Computed values

crystal	case	functional	remark	stable charge with the Fermi level at the VBM of diamond [e]	stable charge with the Fermi level at the CBM of diamond [e]
•C(C)_3 defect near the interface of SiO2 on diamond(111)	0.9 Å into the diamond from interface 1	TASK	one site in one model; shallow levels aren't counted	0.00	-1